Computed values

Compound  System  Method  Remark  Result
reaction Hhfac* → hfac* + H* on Al-terminated θ-CuAl2(001)  Hhfac: hexafluoroacetylacetone (enol), hfac: hexafluoroacetylacetonate  harmonic transition-state theory on optB88-vdW//rev-vdW-DF2  the same calculation in rev-vdW-DF2 missed its lab check on barriers  log10 of the forward rate coefficient in s⁻¹ at 200 °C 5.9; log10 of the forward rate coefficient in s⁻¹ at 300 °C 7.3; log10 of the forward rate coefficient in s⁻¹ at 400 °C 8.2; log10 of the probability of reaction per surface impingement from the gas at 300 °C 0.0
elementary step CHNC* + O* → CNC* + OH* on Co(0001)  -  harmonic transition-state theory on RPBE//rev-vdW-DF2  -  base-10 logarithm of the per-site forward rate constant in s⁻¹ at 200 °C and unit coverages 0.5; base-10 logarithm of the per-site forward rate constant in s⁻¹ at 300 °C and unit coverages 2.7; base-10 logarithm of the per-site forward rate constant in s⁻¹ at 400 °C and unit coverages 4.3; 300 °C reverse rate constant per site at unit coverages, log10(k/s⁻¹) 5.8
the reaction CNH2* → NH2* + C* on Al/Ni-terminated NiAl(110)  -  harmonic transition-state theory on rev-vdW-DF2  this method missed its lab check on barriers  log10 of the forward rate coefficient in s⁻¹ at 200 °C 5.4; log10 of the forward rate coefficient in s⁻¹ at 300 °C 6.6; log10 of the forward rate coefficient in s⁻¹ at 400 °C 7.5; 300 °C reverse rate constant per site at unit coverages, log10(k/s⁻¹) 4.3
breakdown of SiH2OH already adsorbed on ruthenium (0001) into SiH2* and OH*  -  harmonic transition-state theory on rev-vdW-DF2  this method missed its lab check on barriers; a bond is so stretched that an adsorbate may be little more than its pieces; the barrier may be far too high, as the path may not begin at the reactant's lowest pose  log10 of the forward rate coefficient in s⁻¹ at 200 °C 0.1; log10 of the forward rate coefficient in s⁻¹ at 300 °C 2.2; log10 of the forward rate coefficient in s⁻¹ at 400 °C 3.6
the reaction Mo(N(CH3)2)4* → Mo(N(CH3)2)3* + N(CH3)2* on Mo(110) precovered with 4.6 NH per nm²  1.75 nm² cell  harmonic transition-state theory on RPBE//rev-vdW-DF2  may be too fast, as any rise to the separated fragments isn't counted; the reactant is unbound in this method, so this means little  log10 of the forward rate coefficient in s⁻¹ at 200 °C 9.4; log10 of the forward rate coefficient in s⁻¹ at 300 °C 9.9; log10 of the forward rate coefficient in s⁻¹ at 400 °C 10.3
reaction Ti(C6H6)* → Ti(cyclo[CCHCHCHCHCH])* + H* on Si-terminated TiSi(210) (axes b < c < a)  -  harmonic transition-state theory on rev-vdW-DF2  this method missed its lab check on barriers; the barrier may be too low, as DFT didn't follow the whole path  log10 of the forward rate coefficient in s⁻¹ at 200 °C 2.8; log10 of the forward rate coefficient in s⁻¹ at 300 °C 4.5; log10 of the forward rate coefficient in s⁻¹ at 400 °C 5.7; 300 °C reverse rate constant per site at unit coverages, log10(k/s⁻¹) 3.2
Cl atom transfer from adsorbed SiCl3 to the Si-terminated TaSi2(10-12) surface, leaving SiCl2*  -  harmonic transition-state theory on RPBE//rev-vdW-DF2  -  log10 of the forward rate coefficient in s⁻¹ at 200 °C 8.4; log10 of the forward rate coefficient in s⁻¹ at 300 °C 9.1; log10 of the forward rate coefficient in s⁻¹ at 400 °C 9.7; 300 °C reverse rate constant per site at unit coverages, log10(k/s⁻¹) 7.6
dissociation step *CCHCHCCHO → *CHCHCCHO + *C on the (111) facet of Ir  -  harmonic transition-state theory on optB88-vdW//rev-vdW-DF2  the same calculation in rev-vdW-DF2 missed its lab check on barriers  log10 of the forward rate coefficient in s⁻¹ at 200 °C 1.4; log10 of the forward rate coefficient in s⁻¹ at 300 °C 3.5; log10 of the forward rate coefficient in s⁻¹ at 400 °C 4.9; 300 °C reverse rate constant per site at unit coverages, log10(k/s⁻¹) 4.5
the reaction CCHC* → CHC* + C* on Rh(211)  -  harmonic transition-state theory on r2SCAN+rVV10//rev-vdW-DF2  the same calculation in rev-vdW-DF2 missed its lab check on barriers; the slab's lower magnetic state isn't used  log10 of the forward rate coefficient in s⁻¹ at 200 °C 3.0; log10 of the forward rate coefficient in s⁻¹ at 300 °C 4.8; log10 of the forward rate coefficient in s⁻¹ at 400 °C 6.0; 300 °C reverse rate constant per site at unit coverages, log10(k/s⁻¹) -5.0
MoOCl4* → MoOCl3* + Cl* on the Mo/Si-terminated (110) surface of tetragonal MoSi2  -  harmonic transition-state theory on RPBE//rev-vdW-DF2  it probably has a faster way to split  log10 of the forward rate coefficient in s⁻¹ at 200 °C 9.3; log10 of the forward rate coefficient in s⁻¹ at 300 °C 9.9; log10 of the forward rate coefficient in s⁻¹ at 400 °C 10.2; 300 °C reverse rate constant per site at unit coverages, log10(k/s⁻¹) 3.4; log10 of the probability of reaction per surface impingement from the gas at 300 °C 0.0
TiCl4* + AlCl3* → AlCl4* + TiCl3* on Al3Ti(110) (Al termination)  -  harmonic transition-state theory on rev-vdW-DF2  this method missed its lab check on barriers; the program warned about an electronic state; close to its periodic image, so may depend on the cell's size; only an estimate, as no saddle converged  base-10 logarithm of the per-site forward rate constant in s⁻¹ at 200 °C and unit coverages -0.1; base-10 logarithm of the per-site forward rate constant in s⁻¹ at 300 °C and unit coverages 2.3; base-10 logarithm of the per-site forward rate constant in s⁻¹ at 400 °C and unit coverages 3.9; 300 °C reverse rate constant per site at unit coverages, log10(k/s⁻¹) 8.1
the reaction WHCp2* → WCp2* + H* on W(110)  -  harmonic transition-state theory on RPBE//rev-vdW-DF2  -  log10 of the forward rate coefficient in s⁻¹ at 200 °C 11.0; log10 of the forward rate coefficient in s⁻¹ at 300 °C 11.3; log10 of the forward rate coefficient in s⁻¹ at 400 °C 11.6; 300 °C reverse rate constant per site at unit coverages, log10(k/s⁻¹) 9.9
MoO(HCl)(NH)Cl* → MoO(NH)Cl* + HCl* on the Mo/N-terminated β-Mo2N(001) surface  -  harmonic transition-state theory on RPBE//rev-vdW-DF2  -  log10 of the forward rate coefficient in s⁻¹ at 200 °C 12.8; log10 of the forward rate coefficient in s⁻¹ at 300 °C 12.9; log10 of the forward rate coefficient in s⁻¹ at 400 °C 12.9; 300 °C reverse rate constant per site at unit coverages, log10(k/s⁻¹) 10.8
SiHI2* → SiHI* + I* step on the Si-terminated PtSi(011) slab (axes b < a < c)  -  harmonic transition-state theory on optB88-vdW//rev-vdW-DF2  the same calculation in rev-vdW-DF2 missed its lab check on barriers; the saddle has no imaginary mode on a rigid slab  log10 of the forward rate coefficient in s⁻¹ at 200 °C 10.4; log10 of the forward rate coefficient in s⁻¹ at 300 °C 10.8; log10 of the forward rate coefficient in s⁻¹ at 400 °C 11.0; 300 °C reverse rate constant per site at unit coverages, log10(k/s⁻¹) 7.3
the reaction CHC* → C2* + H* on Si-terminated Mo3Si(110)  -  harmonic transition-state theory on optB88-vdW//rev-vdW-DF2  the same calculation in rev-vdW-DF2 missed its lab check on barriers  log10 of the forward rate coefficient in s⁻¹ at 200 °C 4.1; log10 of the forward rate coefficient in s⁻¹ at 300 °C 5.7; log10 of the forward rate coefficient in s⁻¹ at 400 °C 6.9; 300 °C reverse rate constant per site at unit coverages, log10(k/s⁻¹) 9.6
H-transfer step from adsorbed CHC to the Cu(111) surface, CHC* → C2* + H*  -  harmonic transition-state theory on optB88-vdW//rev-vdW-DF2  the same calculation in rev-vdW-DF2 missed its lab check on barriers  log10 of the forward rate coefficient in s⁻¹ at 200 °C -1.6; log10 of the forward rate coefficient in s⁻¹ at 300 °C 0.9; log10 of the forward rate coefficient in s⁻¹ at 400 °C 2.7; 300 °C reverse rate constant per site at unit coverages, log10(k/s⁻¹) 5.5